Calculated properties

| formula | method | remark | result |
|---|---|---|---|
| PbSe(100)/CaHCl(001) heterojunction | r2SCAN+rVV10 with HSE06 band edges | - | Ev(film) - Ev(substrate) 2.83 eV; Ec(film) - Ec(substrate) -1.78 eV |
| Fddd TiSi2(001) on Immm Sr2PdO3(001) | r2SCAN+rVV10 | this method failed a lab check: work of separation | separation work 1.59 J m⁻² |